Computed values

According to r2SCAN+rVV10, the intermetallic Hf3Sn (112) surface [I4/mmm] has a work function of 4.21 eV.

At the HSE06 level, Sr2Bi2Se5 (strontium bismuth selenide) [P-3m1] shows a calculated least direct gap of 1.24 eV.